compound & theory & remark & VBO (film relative to the substrate) [eV] & CBO (film relative to the substrate) [eV] \\
\hline
ErAuSn(110) [F4̄3m]/NaBr(110) [Fm3̄m] heterointerface, lattice match 2 & r2SCAN+rVV10 with HSE06 band edges & 4f levels left out & 4.02 & -1.29 \\
Bi₂O₃(111̄) [P2₁/c]/YOF(0001) [R3̄m] heterointerface & r2SCAN+rVV10 with HSE06 band edges & - & 1.34 & -2.26 \\
Fm-3m SrF2(110) on I-42d CuGaTe2(110) & r2SCAN+rVV10 with HSE06 band edges & - & -5.42 & 2.45 \\
SrZnO₂(001) [Pnma]/BAs(111)A [F4̄3m] heterointerface, lattice match 2 & r2SCAN+rVV10 with HSE06 band edges & - & -2.62 & -0.521 \\
F-43m AlSb(110) on Fm-3m MgO(100), fit 2 & r2SCAN+rVV10 with HSE06 band edges & - & 3.08 & -2.06 \\
RbLaS₂(101̄4) [R3̄m]/BaTiO₃(100) [P4mm] heterointerface & r2SCAN+rVV10 with HSE06 band edges & - & 1.44 & 1.58 \\
CdTe(100) [F4̄3m]/BaSnO₃(100) [Pm3̄m] heterointerface & r2SCAN+rVV10 with HSE06 band edges & - & 2.27 & 0.981 \\
CsF(100) [Fm3̄m]/MoTe₂(0001) [P6₃/mmc] heterointerface & r2SCAN+rVV10 with HSE06 band edges & - & -1.99 & 4.15 \\
ScAlN₂(010) [Pmc2₁] [wurtzite (10-10)]/BaZnF₄(010) [Cmc2₁] heterointerface & r2SCAN+rVV10 with HSE06 band edges & - & 4.71 & 1.76 \\
CuGaSe₂(110) [I4̄2d]/LaScO₃(100) [Pnma] heterointerface & r2SCAN+rVV10 with HSE06 band edges & - & 2.77 & -1.70 \\
BN(0001) [P6₃/mmc]/MgTiO₃(0001) [R3̄] heterointerface & r2SCAN+rVV10 with HSE06 band edges & - & -0.419 & -0.168 \\
CdTe(110) [F4̄3m]/NaCl(100) [Fm3̄m] heterointerface & r2SCAN+rVV10 with HSE06 band edges & - & 2.18 & -3.21 \\
Fm-3m PbS(111) on R3m InSe(0001) & r2SCAN+rVV10 with HSE06 band edges & - & 1.38 & 0.697 \\
Ba₂SnO₄(001) [I4/mmm]/Si(100) [Fd3̄m] heterointerface & r2SCAN+rVV10 with HSE06 band edges & - & -3.01 & 0.300 \\
YPtSb(110) [F4̄3m]/SnO₂(110) [P4₂/mnm] heterointerface, lattice match 3 & r2SCAN+rVV10 with HSE06 band edges & - & 3.40 & 1.19 \\
Rb₂Te(110) [Fm3̄m]/CuGaSe₂(101) [I4̄2d] heterointerface & r2SCAN+rVV10 with HSE06 band edges & - & -1.14 & 0.0174 \\
K₂S(110) [Fm3̄m]/BaSnO₃(110) [Pm3̄m] heterointerface & r2SCAN+rVV10 with HSE06 band edges & - & 0.854 & 1.62 \\
SnO₂(100) [P4₂/mnm]/LuNbO₄(110) [C2/c] heterointerface & r2SCAN+rVV10 with HSE06 band edges & - & -0.929 & -3.28 \\
Na₂S(111) [Fm3̄m]/Ge(110) [Fd3̄m] heterointerface, lattice match 2 & r2SCAN+rVV10 with HSE06 band edges & - & -0.963 & 1.95 \\
Ge₂ON₂(110) [Cmc2₁]/Ar(110) [Fm3̄m] heterointerface & r2SCAN+rVV10 with HSE06 band edges & - & 3.16 & -2.79 \\
NdSF(001) [P4/nmm]/InN(101̄0) [P6₃mc] heterointerface & r2SCAN+rVV10 with HSE06 band edges & 4f levels left out & 0.522 & 1.89 \\
Pbam Bi2Al4O9(001) on I4/mmm Sr3Ti2O7(001) & r2SCAN+rVV10 with HSE06 band edges & - & -0.186 & 0.221 \\
P63/m Si3N4(11-20) on I-42d CuInSe2(101) & r2SCAN+rVV10 with HSE06 band edges & - & -1.75 & 3.30 \\
AgScSe₂(0001) [P3̄m1]/Ag₃PSe₄(010) [Pmn2₁] heterointerface & r2SCAN+rVV10 with HSE06 band edges & - & 0.343 & 0.366 \\